First-principles data

Calculations on Ca1 Cu1 O6 Pt2 (space group Cmmm) (temperature: 300) with r2SCAN yield a share of the heat-carrying phonons' scattering that is by four-phonon collisions at 300 K by the Boltzmann equation in r2SCAN of 6.5 % and a free path beyond which half of the heat is carried at 300 K by the Boltzmann equation in r2SCAN of 127.6 nm.
With r2SCAN, we obtain for Mg2 O9 Ta2 V2 (space group P-3c1) (temperature: 300) a share of the heat-carrying phonons' scattering that is by four-phonon collisions at 300 K by the Boltzmann equation in r2SCAN of 4.9 % and a free path beyond which half of the heat is carried at 300 K by the Boltzmann equation in r2SCAN of 92.1 nm.
With r2SCAN, we obtain for Ba2 N8 Si5 (space group Pmn2_1) (temperature: 300) a share of the heat-carrying phonons' scattering that is by four-phonon collisions at 300 K by the Boltzmann equation in r2SCAN of 3.4 % and a free path beyond which half of the heat is carried at 300 K by the Boltzmann equation in r2SCAN of 89.4 nm.
With r2SCAN, we obtain for Al2 Ca4 Si3 Te2 Zn1 (space group P6_3/mmc) (temperature: 300) a share of the heat-carrying phonons' scattering that is by four-phonon collisions at 300 K by the Boltzmann equation in r2SCAN of 6.5 % and a free path beyond which half of the heat is carried at 300 K by the Boltzmann equation in r2SCAN of 28.4 nm.
Calculations on Al1 Cl3 (space group I4_132) (temperature: 300) with r2SCAN yield a share of the heat-carrying phonons' scattering that is by four-phonon collisions at 300 K by the Boltzmann equation in r2SCAN of 5.9 %.
Calculations on Pd3 Pt5 Se8 (space group P2/m) (temperature: 300, grain: 50) with r2SCAN yield a share of the heat-carrying phonons' scattering that is by four-phonon collisions at 300 K by the Boltzmann equation in r2SCAN of 10.5 %, a free path beyond which half of the heat is carried at 300 K by the Boltzmann equation in r2SCAN of 158.0 nm and a share of the lattice thermal conductivity in r2SCAN at 300 K that is left in grains of 50 nm of 31 %.
Calculations on O3 Tc1 Zn1 (space group R3c) (temperature: 300) with r2SCAN yield a share of the heat-carrying phonons' scattering that is by four-phonon collisions at 300 K by the Boltzmann equation in r2SCAN of 32.7 % and a free path beyond which half of the heat is carried at 300 K by the Boltzmann equation in r2SCAN of 6.9 nm.
Calculations on Ba3 Pd2 S1 (space group Cmmm) (temperature: 300) with r2SCAN yield a share of the heat-carrying phonons' scattering that is by four-phonon collisions at 300 K by the Boltzmann equation in r2SCAN of 21.4 % and a free path beyond which half of the heat is carried at 300 K by the Boltzmann equation in r2SCAN of 7.2 nm.